Relaxed structures from a DFT study of Sr on Hf's site in HfZrO4 (Pc); polar orthorhombic phase, Hf and Zr in alternate (001) planes

They can include metastable forms, forms that only their symmetry keeps from distorting, and reference structures, such as a clean host or a free molecule. Many lattices were held, and may come from another functional. Learned potentials proposed many of the starting structures, and made any amorphous part.

A supercell with the defect (23 Hf, 96 O, 1 Sr and 24 Zr atoms), relaxed in r2SCAN:
144
Lattice="-5.2731 -10.1022 5.0861 -5.25 5.0511 -10.1482 5.2808 -5.0511 -10.1641" pbc="T T T"
Zr -0.126 -1.165 -17.789
O -1.365 -4.849 -16.503
O -1.371 0.204 -16.452
O -0.706 -2.193 -15.942
Hf 0.2 -3.879 -15.261
Hf -2.404 -6.21 -15.248
Hf -2.413 -1.18 -15.21
O -3.831 -5.256 -13.963
O -1.186 -4.827 -13.965
O -3.807 -0.184 -13.962
O -1.176 0.195 -13.949
O -1.909 -7.223 -13.449
O -4.556 -2.898 -13.392
O 0.707 -2.886 -13.445
O -1.93 -2.155 -13.398
O -4.485 -7.865 -13.077
Zr 2.486 -3.9 -12.785
Zr -2.789 -8.919 -12.665
Zr -0.154 -6.249 -12.726
Zr -2.757 -3.869 -12.68
Zr -0.129 -1.185 -12.69
Zr -2.764 1.196 -12.664
Zr -5.416 -6.186 -12.622
O 3.75 -4.976 -11.527
O -4.029 -10.309 -11.359
O -1.383 -9.909 -11.399
O 1.193 -5.267 -11.44
O -4.011 -5.234 -11.38
O -1.404 -4.868 -11.411
O -4.011 -0.197 -11.406
O -1.384 0.187 -11.402
O -0.715 -7.233 -10.877
O -3.332 -2.861 -10.855
O 1.982 -2.949 -10.947
O -5.961 -2.203 -10.891
O -0.691 -2.21 -10.89
O -5.97 -7.206 -10.778
O -3.321 2.162 -10.816
O -3.288 -7.961 -10.706
Hf -2.449 -11.276 -10.152
Hf 0.195 -8.905 -10.209
Hf 2.805 -6.234 -10.167
Hf 0.173 -3.93 -10.211
Hf -2.437 -1.176 -10.159
Hf -5.076 -8.92 -10.147
Hf -2.448 -6.232 -10.136
Hf -5.073 -3.872 -10.127
Hf -5.069 1.178 -10.144
O -1.207 -9.859 -8.891
O -3.829 -5.254 -8.871
O 1.363 -5.233 -8.899
O -6.457 -4.862 -8.871
O -1.184 -4.845 -8.88
O -3.829 -0.215 -8.893
O -6.459 0.18 -8.894
O -1.228 0.2 -8.891
O -3.828 -10.306 -8.841
O 3.919 -4.97 -8.814
O 0.917 -2.658 -8.596
O -1.883 -12.278 -8.363
O 0.701 -7.943 -8.374
O 3.332 -7.274 -8.357
O -7.159 -2.179 -8.389
O -1.883 -2.196 -8.359
O -4.574 -7.964 -8.273
O -7.207 -7.208 -8.313
O -1.951 -7.202 -8.303
O -4.537 -2.894 -8.331
O -4.579 2.146 -8.315
Zr -0.057 -11.226 -7.815
Zr -2.853 -8.893 -7.607
Zr 2.497 -8.918 -7.617
Zr -0.158 -6.272 -7.616
Zr -5.429 -6.211 -7.597
Zr 2.488 -3.961 -7.609
Zr -8.037 -3.872 -7.591
Zr -2.768 -3.885 -7.602
Zr -5.402 -1.187 -7.617
Zr -0.188 -1.15 -7.599
Zr -2.793 1.196 -7.628
O 1.224 -10.257 -6.378
O -9.185 -5.33 -6.384
O -4.047 -10.308 -6.262
O -1.296 -10.066 -6.27
O -4.013 -5.26 -6.327
O 1.231 -5.255 -6.336
O -1.383 -4.902 -6.324
O -6.618 -4.819 -6.318
O -4.014 -0.19 -6.346
O -1.391 0.191 -6.347
O -1.04 -11.479 -5.878
O -8.528 -2.716 -5.937
O -3.353 -7.937 -5.78
O 1.91 -7.904 -5.767
O -0.763 -7.362 -5.833
O -6.001 -7.215 -5.787
O -3.33 -2.876 -5.8
O 1.907 -2.851 -5.838
O -5.917 -2.152 -5.765
O -0.717 -2.228 -5.849
O -3.337 2.184 -5.774
Sr 0.009 -13.738 -5.081
Hf -5.13 -8.877 -5.062
Hf -7.76 -6.171 -5.062
Hf -2.454 -6.23 -5.075
Hf -5.078 -3.876 -5.073
Hf 0.195 -3.873 -5.06
Hf -2.445 -1.189 -5.089
Hf 0.214 -8.95 -5.019
Hf -2.847 -11.455 -4.755
O -1.2 0.176 -3.851
O -1.308 -9.905 -3.785
O -3.821 -5.225 -3.827
O -6.471 -4.851 -3.81
O -1.185 -4.878 -3.828
O -3.851 -0.223 -3.844
O -3.954 -10.171 -3.709
O -9.089 -5.269 -3.724
O -1.807 -12.394 -3.287
O -4.565 -7.869 -3.272
O -1.93 -7.187 -3.259
O -4.565 -2.897 -3.251
O 0.703 -2.879 -3.268
O -1.917 -2.198 -3.319
O -7.199 -7.22 -3.238
Zr -2.769 -3.864 -2.553
Zr -2.778 -8.857 -2.503
Zr -5.431 -6.206 -2.533
Zr -0.131 -6.216 -2.54
Zr -0.135 -1.155 -2.505
O -4.023 -5.24 -1.274
O -1.378 -4.856 -1.273
O -4.04 -10.295 -1.241
O -1.42 -9.898 -1.219
O -3.358 -7.896 -0.695
O -5.975 -7.219 -0.679
O -3.357 -2.868 -0.732
O -0.723 -2.2 -0.701
Hf -2.478 -11.272 0.022
Hf -5.094 -8.937 -0.006
Hf -2.414 -6.221 -0.023
O -3.855 -10.266 1.246
O -3.828 -5.233 1.216
O -4.598 -7.948 1.825
